Simulation summary

r2SCAN+rVV10 with HSE06 band edges run on YOI/WS2 bilayer (remark: this method failed a lab check: barrier for holes) finished: valence band step from the top layer to the bottom layer = 0.993 eV
r2SCAN+rVV10 with HSE06 band edges run on CdPSe3 on WSTe (remark: this method failed a lab check: barrier for holes) finished: valence band step from the top layer to the bottom layer = 1.59 eV
r2SCAN+rVV10 with HSE06 band edges run on GaS/SnSb2Te4 bilayer (remark: this method failed a lab check: barrier for holes) finished: valence band step from the top layer to the bottom layer = 1.79 eV
r2SCAN+rVV10 with HSE06 band edges run on ZnPS3/PtSe2 bilayer (remark: this method failed a lab check: barrier for holes) finished: valence band step from the top layer to the bottom layer = 0.979 eV
r2SCAN+rVV10 with HSE06 band edges run on InOCl/GeI2 bilayer (remark: this method failed a lab check: barrier for holes) finished: valence band step from the top layer to the bottom layer = 2.48 eV
r2SCAN+rVV10 with HSE06 band edges run on W0.5Mo0.5S2/PbFI bilayer (remark: this method failed a lab check: barrier for holes) finished: valence band step from the top layer to the bottom layer = -0.896 eV
r2SCAN+rVV10 with HSE06 band edges run on HgI2/Cu2WS4 bilayer (remark: this method failed a lab check: barrier for holes) finished: valence band step from the top layer to the bottom layer = 0.115 eV
r2SCAN+rVV10 with HSE06 band edges run on CdCl2/SnSe2 bilayer (remark: this method failed a lab check: barrier for holes) finished: valence band step from the top layer to the bottom layer = 2.44 eV